Computed values

According to DFT-HSE06, a 2D slab of tantalum nickel sulfide (Ta2NiS5) has an ionization energy of 5.72 eV.
According to DFT (LDA), Ni2Cu5 [C2/m, #12] has a density of states within about 0.2 eV of the Fermi level of 0.505 states/eV per atom.
At the MACE-MPA-0 (machine-learned potential) level, Bi2SbTe2S [P-3m1] shows a volume of 30.1 Å³ per atom.
At the DFT (LDA) level, YLuAl2O6 [P-3m1, #164] shows a volume of 11.2 Å³ per atom.